Computed values

ZnPtSeTe (space group P4/mmm, no. 123), +2.4% strain applied along the [110] axis / r2SCAN / lattice parameter a 3.899 Å / c 5.428 Å / density 9.400 g/cm³ / mean nearest-neighbor separation 2.714 Å / minimum first-shell distance around Zn 2.714 Å / d_max from Zn to its first coordination shell 2.799 Å
Ni₂Na₇CsO₆ (space group C2/m, no. 12) / PBE+U / lattice parameter a 10.97 Å / cell length b 4.409 Å / c 10.85 Å / lattice angle β of the conventional cell 90.30 deg
SnSi4Ge5 (space group I-4m2) / PBE / lattice parameter a 4.039 Å / c 28.60 Å / density 4.229 g/cm³ / mean nearest-neighbor separation 2.457 Å
NiCo₂Ge₂Si (space group P3m1, no. 156) / PBEsol / lattice parameter a 3.997 Å / c 5.020 Å / density 8.364 g/cm³ / mean nearest-neighbor separation 2.429 Å
Ga₂CaP₂ (space group P6₃/mmc, no. 194), at 2 GPa / PBE / lattice parameter a 3.833 Å / c 16.36 Å / density 3.853 g/cm³ / mean nearest-neighbor separation 2.520 Å / minimum first-shell distance around P 2.426 Å / d_max from P to its first coordination shell 2.426 Å; vs experimental value: Ga2CaP2 (hexagonal, P63/mmc) at ambient pressure: a = 3.824, c = 16.393 Å (single crystal, 200 K), density 3.853 g/cm³ (single crystal, 200 K, X-ray density)
Al₂B₃N₅ (space group R3m, no. 160), +1.5% strain applied along the [0001] axis / PBEsol / lattice parameter a 2.778 Å / c 34.82 Å / density 3.349 g/cm³ / mean nearest-neighbor separation 1.633 Å / minimum first-shell distance around B 1.534 Å / d_max from B to its first coordination shell 1.692 Å
Mn₂BaF₇ (space group C2/c, no. 15) / PBE+U / lattice parameter a 11.03 Å / cell length b 10.06 Å / c 5.934 Å / lattice angle β of the conventional cell 118.6 deg
WIrO₅ (space group Amm2, no. 38), biaxially strained by -0.8% in the (001) plane / PBE / lattice parameter a 3.768 Å / cell length b 3.930 Å / c 12.52 Å / density 8.169 g/cm³ / mean nearest-neighbor separation 1.897 Å / minimum first-shell distance around W 1.804 Å
SrCr2P2O10 (space group Fddd) / PBE+U / lattice parameter a 7.317 Å / cell length b 11.84 Å / c 16.11 Å
SbFeO₃ (space group R3m, no. 160) / r2SCAN / lattice parameter a 5.633 Å / c 7.121 Å / density 5.745 g/cm³ / mean nearest-neighbor separation 1.940 Å / minimum first-shell distance around Fe 1.918 Å / d_max from Fe to its first coordination shell 1.918 Å
Mn₃Ge (space group P6₃/mmc, no. 194) / PBE / lattice parameter a 5.169 Å / c 4.179 Å / density 8.157 g/cm³ / mean nearest-neighbor separation 2.520 Å / minimum pair distance r_min around Mn sites 2.498 Å; vs experimental value: a = 5.36, c = 4.32 Å (hexagonal DO19)
NaCl-type tin antimonide / PBE / lattice parameter a 6.177 Å / density 6.777 g/cm³ / mean nearest-neighbor separation 3.088 Å; vs experimental value: a = 6.14 Å (NaCl type), density 6.94 g/cm³ (B1)
alpha-quartz silicon dioxide (space group P3₂21, no. 154) / PBEsol / lattice parameter a 4.958 Å / c 5.452 Å / density 2.579 g/cm³ / mean nearest-neighbor separation 1.621 Å / minimum pair distance r_min around Si sites 1.621 Å; vs experimental value: a = 4.913, c = 5.405 Å (low quartz (α quartz)), density 2.655 g/cm³ (α-quartz)
AlGa₅PAs₅ (space group P3m1, no. 156), +0.5% strain applied along the [1-100] axis / PBE / lattice parameter a 4.034 Å / c 19.87 Å / density 4.646 g/cm³ / mean nearest-neighbor separation 2.459 Å / minimum first-shell distance around As 2.469 Å / d_max from As to its first coordination shell 2.500 Å
SnHfSr₂O₆ (space group P4/mmm, no. 123), at 2.5 GPa / PBEsol / lattice parameter a 4.070 Å / c 8.082 Å / density 7.052 g/cm³ / mean nearest-neighbor separation 2.191 Å / minimum first-shell distance around Sr 2.854 Å / d_max from Sr to its first coordination shell 2.881 Å
wurtzite SiGe, biaxially strained by -2.4% in the (11-20) plane / PBEsol / lattice parameter a 3.856 Å / c 6.307 Å / density 4.043 g/cm³ / mean nearest-neighbor separation 2.366 Å / minimum first-shell distance around Ge 2.366 Å / d_max from Ge to its first coordination shell 2.385 Å
cubic ruthenium(VIII) oxide, biaxially strained by -2.4% in the (111) plane / r2SCAN+D3(BJ) / lattice parameter a 8.251 Å / density 3.908 g/cm³ / mean nearest-neighbor separation 1.688 Å / minimum first-shell distance around Ru 1.688 Å / d_max from Ru to its first coordination shell 1.688 Å / strain component in the direction normal to (111) 1.511 %; vs experimental value: unstrained RuO4 (brown): density 3.29 g/cm³
WTa₃S₈ (space group Imm2, no. 44), biaxially strained by -1.2% in the (010) plane / PBE+D3(BJ) / lattice parameter a 3.229 Å / cell length b 23.56 Å / c 5.596 Å / density 7.671 g/cm³ / mean nearest-neighbor separation 2.436 Å / minimum first-shell distance around S 2.415 Å
NbTaS₅ (space group I4mm, no. 107), at 3 GPa / PBEsol / lattice parameter a 6.432 Å / c 10.72 Å / density 3.250 g/cm³ / mean nearest-neighbor separation 2.278 Å / minimum first-shell distance around S 2.223 Å / d_max from S to its first coordination shell 2.321 Å
TaNb3N4 (space group P-6m2), +0.75% uniaxial strain along [0001] / PBEsol / lattice parameter a 5.855 Å / c 2.881 Å / density 10.01 g/cm³ / mean nearest-neighbor separation 2.212 Å / minimum first-shell distance around N 2.206 Å / d_max from N to its first coordination shell 2.230 Å
ZnMg₂O₃ (space group P-3m1, no. 164), biaxially strained by +1% in the (0001) plane / PBEsol / lattice parameter a 3.027 Å / c 7.269 Å / density 4.665 g/cm³ / mean nearest-neighbor separation 2.117 Å / minimum first-shell distance around Mg 2.108 Å / d_max from Mg to its first coordination shell 2.125 Å
wurtzite aluminium phosphide (space group P6₃mc, no. 186), +3% strain applied along the [1-100] axis / PBE / lattice parameter a 3.967 Å / c 6.348 Å / density 2.269 g/cm³ / mean nearest-neighbor separation 2.391 Å / minimum first-shell distance around P 2.391 Å / d_max from P to its first coordination shell 2.414 Å; vs experimental value: unstrained AlP (cubic, F-43m): density 2.4 g/cm³ (300 K)
In₄TeSeS₂ (space group R3m, no. 160) / PBE+D3(BJ) / lattice parameter a 4.030 Å / c 49.35 Å / density 5.239 g/cm³ / mean nearest-neighbor separation 2.648 Å
Ni₂SrP₃ (space group P2₁/c, no. 14) / PBE / lattice parameter a 8.093 Å / cell length b 5.493 Å / c 10.75 Å / lattice angle β of the conventional cell 107.0 deg